Computed values

crystal  case  functional  remark  result
amorphous SiO2 with 4.1 OH per nm²  etch step (*O)3SiF + HF(g) → (*O)2SiF2 + *OH (HF breaking the Si-O back bond), at a site where one Si atom starts bonded to F at 1.59, O at 1.60, O at 1.63, O at 1.63 Å, 1.45 nm² cell  ωB97M-V//r2SCAN+rVV10  r2SCAN+rVV10 missed its lab check on barriers; one patch of a glass that a learned potential made; one site of one small amorphous model; the reference surface relaxed to a lower form; the surface is metastable, as it has a lower form  activation barrier (from the adsorbed state) 1.34 eV
bare Ge(100), with buckled dimers (p(2×2))  reaction TiCl3* → TiCl2* + Cl* (further dissociation; following TiCl4 → TiCl3* + Cl*; the grafted Ti is bonded to two Ge of the surface), surface supercell of 1.28 nm²  HSE06-D3(BJ)//r2SCAN+rVV10  not checked against measurements; a spin crossing wasn't calculated  activation barrier 1.13 eV
amorphous Si$_{3}$N$_{4}$ substrate covered with NH$_{2}$ at 4.3 per nm² and NH at 4.3 per nm²  etch step (*N)2(*NH)SiF + HF(g) + NH3(g) → (*N)2SiF2 + *NH2 + NH3(g) (HF breaking the Si-N back bond (to *NH), with NH3 as the proton's relay), at the silicon atom that originally has one 1.61 Å Si-F bond and 1.70, 1.78 and 1.82 Å Si-N bonds, losing the 1.70 Å bond, 1.16 nm² per cell  HSE06-D3(BJ)//r2SCAN+rVV10  r2SCAN+rVV10 missed its lab check on barriers; a barrierless path may exist; a higher saddle may lie on the way; its edge-sharing tetrahedra may be unusually reactive; one patch of a glass that a learned potential made; one site of one small amorphous model; other bonds change too; the saddle covers only a later part of the step; the saddle may be that of another motion; the surface is metastable, as it has a lower form  activation barrier (from the start of the path) 4.15 eV; transition-state energy (relative to the separated reactants) 1.18 eV; overall barrier (largest rise from any state to a later one, desorption included) 4.27 eV
Si(111), with one H on each top Si atom  etch step (*Si)GeH2(OH) + H(g) → *Si• + GeH3(OH)(g) (H• breaking the last Ge-Si back bond, from the Ge side), 1.15 nm² cell  HSE06-D3(BJ)//r2SCAN+rVV10 with a CCSD(T) cluster correction  this method missed its lab check on barriers; a lower path may exist; for an etchant aimed at that atom, though a free one may go elsewhere; semilocal DFT tends to lower or remove radicals' barriers  activation barrier (from the adsorbed state) 0.27 eV; transition-state energy (relative to the separated reactants) 0.27 eV; reverse barrier (from the adsorbed products) 1.31 eV; overall barrier (largest rise from any state to a later one, desorption included) 0.28 eV